When YGe₂TaO₈ in I4̄m2, #119 is calculated with MACE-MPA-0 (machine-learned potential), the min. optical phonon freq. at Γ (imag. as negative) is 98.10 cm-1.
Experimentally, MgSe (zinc blende, F-43m) has a band gap of 4.05 eV (300 K). When rock-salt MgSe in Fm-3m is calculated with PBEsol, the theoretical band-gap energy is 1.8 eV.